Simulation summary

With transition-state theory on r2SCAN+rVV10, we obtain for tricarbonyl(cycloheptatriene)molybdenum adsorbed on a full inhibitor layer of aniline (bound by aniline → C6H6N* + ½ H2; 4.5 per nm²) on bare TiN(100) surface (1.78 nm² cell, gas at 10 Pa) (remark: not checked against measurements; with estimated vibrations) a log10 of the equilibrium fractional coverage by the intact molecule, ignoring reactions (250 °C) of -9.9.

Calculations on H2 adsorbed on Si(100)-(2×1), with one H on each dimer atom, carrying the product of Si-H* + Ru(cymene)(chd) → Si-Ru(cymene)(chd·H)* (1.18 nm² cell, gas at 10 Pa) with transition-state theory on ωB97M-V//r2SCAN+rVV10 (remark: not checked against measurements; the precursor's own reaction is doubtful) yield a log10 of the equilibrium fractional coverage by the intact molecule, ignoring reactions (250 °C) of -6.7.

With transition-state theory on ωB97M-V//r2SCAN+rVV10, we obtain for H2 adsorbed on methylated amorphous SiO2 (a model of SiOCH), with 2.8 Si-CH3 and 1.4 OH per nm², carrying the product of O-H* + Ru(acac)2(CO)2 → O-Ru(acac)(CO)2* + Hacac (1.45 nm² cell, gas at 10 Pa) (remark: not checked against measurements; one patch of a glass that a learned potential made; the slab may have a lower form) a log10 of the equilibrium fractional coverage by the intact molecule, ignoring reactions (250 °C) of -6.3.

Calculations on tricarbonyl(trimethylenemethane)ruthenium adsorbed on a full inhibitor layer of (dimethylamino)trimethylsilane (bound by SiMe3(NMe2) → SiC3H9* + C2H6N*; 1.2 per nm²) on tungsten (110) surface with an ordered (2×1) oxygen adlayer in three-fold hollows at half-monolayer coverage (1.70 nm² cell, gas at 10 Pa) with transition-state theory on rev-vdW-DF2//r2SCAN+rVV10 (remark: not checked against measurements; the inhibitors move aside, over an unknown barrier; with estimated vibrations) yield a log10 of the equilibrium fractional coverage by the intact molecule, ignoring reactions (250 °C) of -11.3.

With transition-state theory on optB88-vdW//r2SCAN+rVV10, we obtain for MoCl5 adsorbed on a full inhibitor layer of ethanol (bound by EtOH → C2H5O* + ½ H2; 5.4 per nm²) on clean Co(0001) surface (1.47 nm² cell, gas at 10 Pa) (remark: not checked against measurements; it binds more strongly between the inhibitors; the adsorbed precursor is ionized, so this holds only at about one per cell; with estimated vibrations) a log10 of the equilibrium fractional coverage by the intact molecule, ignoring reactions (400 °C) of -0.9.

With transition-state theory on optB88-vdW//r2SCAN+rVV10, we obtain for H2 adsorbed on disordered RuO2 layer on Ru(0001), with 3.8 OH per nm² (a model of ruthenium's native oxide), carrying the product of O-H* + Mo(NMe2)4 → O-Mo(NMe2)3* + HNMe2 (1.57 nm² cell, gas at 10 Pa) (remark: not checked against measurements; its electronic state is in doubt; one patch of a glass that a learned potential made; the precursor's own reaction is doubtful) a log10 of the equilibrium fractional coverage by the intact molecule, ignoring reactions (250 °C) of -5.9.

With transition-state theory on r2SCAN+rVV10, we obtain for RuO4 adsorbed on (-111) facet of monoclinic HfO2 bearing 2.3 terminal and 6.9 bridging chlorine atoms per square nanometer (1.31 nm² cell, gas at 10 Pa) (remark: not checked against measurements; includes the strain of a crowded layer) a log10 of the equilibrium fractional coverage by the intact molecule, ignoring reactions (250 °C) of -8.3.

Calculations on bis(ethylcyclopentadienyl)ruthenium adsorbed on a full inhibitor layer of ethanol (bound by EtOH + OH* → C2H5O* + H2O; 3.4 per nm²), less one molecule per cell, on amorphous MoO3, OH coverage 4.1 nm⁻² (native MoOx model) (1.46 nm² cell, gas at 10 Pa) with transition-state theory on rev-vdW-DF2//r2SCAN+rVV10 (remark: not checked against measurements; one patch of a glass that a learned potential made; the adsorbed precursor is ionized, so this holds only at about one per cell; with estimated vibrations) yield a log10 of the equilibrium fractional coverage by the intact molecule, ignoring reactions (250 °C) of -7.9.

With transition-state theory on optB88-vdW//r2SCAN+rVV10, we obtain for (cyclopentadienyl)tris(dimethylamido)hafnium adsorbed on a full inhibitor layer of benzenethiol (bound by PhSH → C6H5S* + ½ H2; 1.9 per nm²), less one molecule per cell, on clean Ru(0001) surface (1.57 nm² cell, gas at 10 Pa) (remark: not checked against measurements; the inhibitors move aside, over an unknown barrier; with estimated vibrations) a log10 of the equilibrium fractional coverage by the intact molecule, ignoring reactions (250 °C) of -3.9.

Calculations on Si(NCO)4 adsorbed on a full inhibitor layer of butanethiol (bound by BuSH → C4H9S* + ½ H2; 5.9 per nm²) on clean Mo(110) surface (1.54 nm² cell, gas at 10 Pa) with transition-state theory on optB88-vdW//r2SCAN+rVV10 (remark: not checked against measurements; its electronic state is in doubt; with estimated vibrations) yield a log10 of the equilibrium fractional coverage by the intact molecule, ignoring reactions (250 °C) of -8.8.

Calculations on tricarbonyl(cycloheptatriene)molybdenum adsorbed on amorphous WO3 slab with a surface OH density of 4.1 per nm², modeling the native oxide on tungsten (1.46 nm² cell, gas at 10 Pa) with transition-state theory on optB88-vdW//r2SCAN+rVV10 (remark: not checked against measurements; one patch of a glass that a learned potential made) yield a log10 of the equilibrium fractional coverage by the intact molecule, ignoring reactions (250 °C) of -5.1.

With transition-state theory on r2SCAN+rVV10, we obtain for (cyclopentadienyl)tris(dimethylamido)hafnium adsorbed on a full inhibitor layer of (dimethylamino)dimethyl(octyl)silane (bound by SiMe2(nOct)(NMe2) → SiC12H28N* + ½ H2; 1.3 per nm²), less one molecule per cell, on bare Cu(111) (1.48 nm² cell, gas at 10 Pa) (remark: not checked against measurements; with estimated vibrations) a log10 of the equilibrium fractional coverage by the intact molecule, ignoring reactions (250 °C) of -2.4.

Calculations on bis(ethylcyclopentadienyl)ruthenium adsorbed on a full inhibitor layer of (dimethylamino)trimethylsilane (bound by SiMe3(NMe2) + H* → SiC3H9* + C2H7N; 2.8 per nm²), less one molecule per cell, on hydroxyl-covered wurtzite ZnO(0001) (bridging OH coverage 5.6 nm⁻²) (1.44 nm² cell, gas at 10 Pa) with transition-state theory on optB88-vdW//r2SCAN+rVV10 (remark: not checked against measurements; the polar slab has an unscreened field; with estimated vibrations) yield a log10 of the equilibrium fractional coverage by the intact molecule, ignoring reactions (250 °C) of -3.5.

With transition-state theory on optB88-vdW//r2SCAN+rVV10, we obtain for tricarbonyl(trimethylenemethane)ruthenium adsorbed on a full inhibitor layer of 1,2-ethanedithiol (bound by ethanedithiol + NH2* → C2H5S2* + NH3; 3.4 per nm²) on a-Si3N4 with 4.3 NH2/nm² and 4.3 NH/nm² (1.16 nm² cell, gas at 10 Pa) (remark: not checked against measurements; one patch of a glass that a learned potential made; the reference layer relaxed to a lower form; the slab has a lower form; with estimated vibrations) a log10 of the equilibrium fractional coverage by the intact molecule, ignoring reactions (250 °C) of -8.0.

With transition-state theory on HSE06-D3(BJ)//r2SCAN+rVV10, we obtain for H2 adsorbed on amorphous Ta2O5 with an OH density of 4.7 per nm², holding the product of O-H* + MoOCl4 → O-MoOCl3* + HCl (1.27 nm² cell, gas at 10 Pa) (remark: not checked against measurements; one patch of a glass that a learned potential made; the precursor's own reaction is doubtful; the slab has a lower form) a log10 of the equilibrium fractional coverage by the intact molecule, ignoring reactions (250 °C) of -7.6.

With transition-state theory on optB88-vdW//r2SCAN+rVV10, we obtain for tetrakis(dimethylamido)hafnium adsorbed on Ge(100)-(2×1), with one H on each dimer atom (1.28 nm² cell, gas at 10 Pa) (remark: not checked against measurements) a log10 of the equilibrium fractional coverage by the intact molecule, ignoring reactions (250 °C) of -7.7.